Task: estimate the rev-vdW-DF2//r²SCAN+rVV10 result for the reaction Si-H* + GeCl4 → Si-GeCl3* + HCl on Si(100)-2×1:H, with a single H on every dimer atom (cell footprint 1.18 nm²) (remark: r2SCAN+rVV10 missed its lab check on barriers; other bonds change too).
Answer: activation barrier (from the adsorbed state) 1.45 eV and transition-state energy (relative to the separated reactants) 1.14 eV

Task: estimate the r²SCAN+rVV10 result for the etch step (*O)SiF3 + COF2(g) → *OCOF + SiF4(g) (COF2 breaking the last Si-O back bond; once the site has reacted with 1 HF) on α-quartz SiO2(0001) slab terminated with 9.7 fluorine atoms per nm² (computational cell spanning 1.44 nm² in the surface plane) (remark: this method missed its lab check on barriers).
Answer: activation barrier (from the adsorbed state) 2.46 eV, transition-state energy (relative to the separated reactants) 2.16 eV, reverse barrier (from the adsorbed products) 2.71 eV and overall barrier (largest rise from any state to a later one, desorption included) 2.46 eV